Ba2LaTeO6 (I4/m, #87)
functional: hybrid DFT (HSE06)
maximum absolute local magnetic moment on Te (atomic-sphere integration): 0.15 Bohr magnetons
maximum absolute local magnetic moment on O (atomic-sphere integration): 0.12 Bohr magnetons

La3Ir4Si4 (Immm, #71)
functional: DFT (r2SCAN)
unscreened plasma energy of the conduction electrons: 2.94 eV
lowest principal unscreened plasma frequency: 1.96 eV
energy of the lowest-lying plasmon: 15.32 eV
fraction of incident sunlight absorbed by an opaque specimen: 47 %
luminous transmittance T_lum for a 10 nm thin film: 31 %
hyperbolic spectral bandwidth Δ(ħω): 0.00 eV

CdIn4I6 (P4/mnc)
functional: r2SCAN+rVV10
hydrostatic pressure coefficient of the energy gap: -143 meV/GPa
calculated slope of Eg versus the natural logarithm of volume: 2.65 eV
calculated aV (lowest direct gap): 1.48 eV
hydrostatic bulk modulus: 18.5 GPa

KSn3Br7 (C2/m, #12)
functional: r2SCAN+rVV10
hull distance: 68 meV/atom
cohesive energy per atom: 2.96 eV per atom
density: 4.50 g cm⁻³
formation energy per atom including spin-orbit coupling: -0.980 eV per atom

LaAg2Zn3 (Cmcm)
functional: DFT (r2SCAN)
absorption cross section per unit volume of a small sphere in water from 400 to 700 nm: 22 μm²/μm³
absorption cross section per unit volume of a small sphere in water from 700 to 1350 nm: 4.9 μm²/μm³

KMnSbSe3 (P21/m, #11), Mössbauer signal from 121Sb nuclei
functional: r2SCAN+rVV10
Sb isomer shift relative to InSb: -7.29 mm/s
quadrupole coupling eQV_zz at the Sb site: 6.02 mm/s
main component Vzz of the EFG tensor at Sb: -13.7 ×10²¹ V/m²
Sb-site field-gradient asymmetry parameter: 0.08

Ba2NdCu2NbO8 (P4/mmm, #123)
functional: DFT (r2SCAN)
shear modulus μ: 78.6 GPa
elastic modulus: 198 GPa
Poisson's ratio ν: 0.26
density: 6.77 g cm⁻³
hydrostatic bulk modulus: 130 GPa
Ranganathan–Ostoja-Starzewski anisotropy index: 0.54

MnPt2Al8 (Immm, #71)
functional: DFT (r2SCAN)
total magnetic moment per atom: 0.00 Bohr magnetons per atom

Li5AtCl4 (P3m1)
functional: r2SCAN shifted to the HSE06 gap
lowest photon energy with direct absorption coefficient α_dir ≥ 1 μm⁻¹: 4.59 eV
calculated optical absorption onset relative to Eg: 1.38 eV
lowest photon energy with direct absorption coefficient α_dir ≥ 10 μm⁻¹: 5.71 eV
coefficient of direct absorption for 589 nm light: 0.00 per μm
theoretical maximum power conversion efficiency of a 0.5 μm thick solar cell from direct absorption: 0.5 %

Ba3SrNi2 (C2/m, #12)
functional: r2SCAN+rVV10
elastic stiffness constant C46: -1.7 GPa

Ba3AgGa (C2/m)
functional: DFT (r2SCAN)
total magnetic moment per atom: 0.06 Bohr magnetons per atom

Ba2ZnSn (P21/m)
functional: DFT (r2SCAN)
average volume per atom: 38.3 Å³ per atom

K3SmAc2S6 (C2/m, #12)
functional: r2SCAN+rVV10
average volume per atom: 29.4 Å³ per atom

Sc2Ir5GeB2 (P4/mbm)
functional: DFT (r2SCAN)
real part of the relative permittivity at 633 nm: 15
imaginary part of the dielectric constant at a wavelength of 633 nm: 16

FeB2O4 (P-1, #2)
functional: GW (G0W0@r2SCAN)
calculated band gap: 3.10 eV

TiV2Mo (P4/mmm)
functional: DFT (r2SCAN)
density of electronic states at εF: 1.08 per eV per atom

Mg3Zr4 (P63/m, #176)
functional: DFT (r2SCAN)
unscreened plasma energy of the conduction electrons: 2.11 eV
lowest principal unscreened plasma frequency: 1.79 eV
energy of the lowest-lying plasmon: 13.81 eV
LSPR quality factor −ε′/ε″ (λ = 633 nm): 0.01
fraction of incident sunlight absorbed by an opaque specimen: 39 %
luminous transmittance T_lum for a 10 nm thin film: 19 %

YScPd2Ga2 (P-3m1, #164)
functional: DFT (r2SCAN)
electron occupation of the 4d subshell per yttrium atom: 1.9
mean energy of the filled yttrium 4d states measured from the Fermi level: -2.31 eV
electron occupation of the 3d subshell per scandium atom: 1.8
mean energy of the filled scandium 3d states measured from the Fermi level: -2.08 eV
electron occupation of the 4d subshell per palladium atom: 9.2
mean energy of the filled palladium 4d states measured from the Fermi level: -3.46 eV

HfZn3 (R-3m, #166)
functional: DFT (r2SCAN)
electron occupation of the 5d subshell per hafnium atom: 4.1
mean energy of the filled hafnium 5d states measured from the Fermi level: -2.01 eV
electron occupation of the 3d subshell per zinc atom: 9.9
mean energy of the filled zinc 3d states measured from the Fermi level: -7.39 eV

Mg10ZnIn6 (P-31m, #162)
functional: DFT (r2SCAN)
electron occupation of the 3d subshell per zinc atom: 10
mean energy of the filled zinc 3d states measured from the Fermi level: -7.58 eV
electron occupation of the 5s subshell per indium atom: 1.7
mean energy of the filled indium 5s states measured from the Fermi level: -5.56 eV
electron occupation of the 5p subshell per indium atom: 3.2
mean energy of the filled indium 5p states measured from the Fermi level: -2.57 eV

Pd2Ag5Au5 (C2/m, #12)
functional: hybrid DFT (HSE06)
calculated band gap: 0.00 eV

Cs3(BH4)(B12H12) (P23)
functional: DFT (r2SCAN)
electron occupation of the 5p subshell per cesium atom: 6.0
normalized first moment of the occupied Cs 5p projected density of states about the VBM: -6.57 eV
electron occupation of the 2p subshell per boron atom: 2.5
normalized first moment of the occupied B 2p projected density of states about the VBM: -1.88 eV
electron occupation of the 1s subshell per hydrogen atom: 1.0
normalized first moment of the occupied H 1s projected density of states about the VBM: -2.23 eV

Bi2PdO4 (Pbca, #61)
functional: DFT (r2SCAN)
electron occupation of the 6s subshell per bismuth atom: 1.7
normalized first moment of the occupied Bi 6s projected density of states about the VBM: -9.09 eV
electron occupation of the 6p subshell per bismuth atom: 1.5
normalized first moment of the occupied Bi 6p projected density of states about the VBM: -4.21 eV
electron occupation of the 4d subshell per palladium atom: 8.6
normalized first moment of the occupied Pd 4d projected density of states about the VBM: -2.25 eV

Ba6RhPdAu (P-31c, #163)
functional: DFT (r2SCAN)
electronic density of states N(EF) with SO coupling: 0.60 per eV per atom

Tl6PbBr8 (R-3)
functional: r2SCAN with spin–orbit coupling
r2SCAN Eg w/ SOC: 2.79 eV

Sc3PdZn8 (R3m, #160)
functional: DFT (r2SCAN)
electron occupation of the 3d subshell per scandium atom: 2.2
mean energy of the filled scandium 3d states measured from the Fermi level: -1.69 eV
electron occupation of the 4d subshell per palladium atom: 9.4
mean energy of the filled palladium 4d states measured from the Fermi level: -3.18 eV
electron occupation of the 3d subshell per zinc atom: 10
mean energy of the filled zinc 3d states measured from the Fermi level: -7.67 eV

Ca5MgAg4 (P4/mmm, #123)
functional: DFT (r2SCAN)
shear modulus μ: 14.3 GPa
elastic modulus: 37.9 GPa
Poisson's ratio ν: 0.32
density: 4.15 g cm⁻³
hydrostatic bulk modulus: 35.7 GPa
Ranganathan–Ostoja-Starzewski anisotropy index: 0.13

Na3MnCr3S8 (R-3m, #166)
functional: DFT (r2SCAN)
compression modulus: 56 GPa

TaNiPt6 (Fmmm)
functional: DFT (r2SCAN)
largest sphere-integrated spin magnetisation: 0.74 Bohr magnetons

Be(NH3)2F2 (P21/c)
functional: r2SCAN+rVV10
E_form: -1.28 eV per atom

Cu2ZnSiS4 (Pc)
functional: DFT (r2SCAN)
⟨q_Bader⟩(Cu): 0.54 e
⟨q_Bader⟩(Zn): 0.97 e
⟨q_Bader⟩(Si): 2.63 e
⟨q_Bader⟩(S): -1.17 e

V2MoAu (P4/mmm, #123)
functional: DFT (r2SCAN)
electronic density of states N(EF) with SO coupling: 0.47 per eV per atom